Computed values

MACE-MPA-0 (machine-learned potential) run on KSO4 in P-1 (remark: doubtful: it relaxed to a cell whose proportions differ from the given one's by over 8%) finished: K0 = 15 GPa
DFT (PBEsol) run on tetragonal AuCuIn4 in P4/mmm finished: K0 = 72 GPa